{"compound": "tetragonal hafnium niobium nitride (HfNb2N3)", "space_group": "P4/mmm", "system": "at 1.5 GPa", "method": "r²SCAN", "relative volume variation [%]": -0.488}
{"compound": "PbBi2SnO6", "space_group": "R32", "system": "at 5 GPa", "method": "PBEsol", "relative volume variation [%]": -5.747}
{"compound": "ZnGeSi2N4", "space_group": "I-4", "system": "at 3 GPa", "method": "PBEsol", "relative volume variation [%]": -1.641}
{"compound": "hexagonal Pb2Ti2P3Cl3", "space_group": "P-6m2", "system": "at 1 GPa", "method": "PBE", "relative volume variation [%]": -2.201}
{"compound": "hexagonal scandium gallium aluminum oxide (Sc2GaAlO6)", "space_group": "P-6m2", "system": "at 8 GPa", "method": "LDA", "relative volume variation [%]": -3.419}
{"compound": "rhombohedral Si7C4Ge3", "space_group": "R3m", "system": "at 1.5 GPa", "method": "rev-vdW-DF2", "relative volume variation [%]": -2.073}
{"compound": "rhombohedral magnesium zinc oxide (Mg2Zn3O5)", "space_group": "R3m", "system": "at 4 GPa", "method": "PBE", "relative volume variation [%]": -2.987}
{"compound": "trigonal Sr3SiS", "space_group": "P3m1", "system": "at 2 GPa", "method": "PBEsol", "relative volume variation [%]": -9.882}
{"compound": "tetragonal cesium rubidium lead iodide (CsRbPb2I6)", "space_group": "P4/mmm", "system": "at 1.5 GPa", "method": "PBEsol", "relative volume variation [%]": -7.010}
{"compound": "beta-tridymite SiO2", "space_group": "P6_3/mmc", "system": "at 2 GPa", "method": "r²SCAN", "relative volume variation [%]": -1.233}
{"compound": "trigonal Al6PAs3Sb2", "space_group": "P3m1", "system": "at 6 GPa", "method": "PBE", "relative volume variation [%]": -7.901}
{"compound": "tetragonal K4Cd2CS2", "space_group": "P4/mmm", "system": "at 1 GPa", "method": "PBE", "relative volume variation [%]": -4.774}